When Ni2Ca3Si4O14 (space group C2/c) is calculated with r2SCAN+U, the bulk modulus is 106 GPa.

When RhMnSi (space group Pnma) is calculated with DFT-r2SCAN, the bulk modulus is 155 GPa.